First-principles data

1. 4H-silicon carbide, Au_{Si} center, 4H polytype, charge -2, spin 1/2, on the hexagonal site of Si, about Cs symmetry, nucleus: C with 3 Si at 1.81 to 1.84 Å and 1 Au at 2.14 Å, 2.14 Å from the atom with the most spin, mean of 2 alike: HSE06 isotropic ¹³C hyperfine coupling a 29.8 MHz, axial ¹³C hyperfine coupling b (A∥ = a + 2b) 22.7 MHz, net spin on the atom (in its Voronoi cell) 0.232 electrons, net s spin on the atom (in its PAW sphere) 0.008 electrons, net p spin on the atom (in its PAW sphere) 0.127 electrons
2. cubic diamond (carbon), In_{C} center, charge +1, spin 1, about C3v symmetry, nucleus: C with 3 C at 1.50 Å and 1 In at 1.88 Å, 3.14 Å from the atom with the most spin: r2SCAN on HSE06 geometries (remark: in a test radical the isotropic part was over 25% off the all-electron value) isotropic ¹³C hyperfine coupling a -3.64 MHz, axial ¹³C hyperfine coupling b (A∥ = a + 2b) -0.98 MHz